Compound; Case; Theory; Remark; Core-level Zr 3d5/2 binding energy (from the vacuum level of the adsorbate-free surface, calibrated to one measured line) [eV]
clean (-111) face of ZrO₂ in the monoclinic phase; "surface Zr atom (bonded to 6 O, and to I of the adsorbate; 1.3 Å below the adsorbate-free surface's top heavy atom; one of 3 alike) beside reacted SiH2I2 (split into H2ISi (on O and Zr) and I (on Zr)), surface coverage 0.75 nm⁻²"; PBEsol ΔSCF on r2SCAN+rVV10 geometries; "its lab check passed, but had no case like this; its calibration, in a metal, may not carry over; other products may be lower; less sure for a transition metal in a compound"; 186.37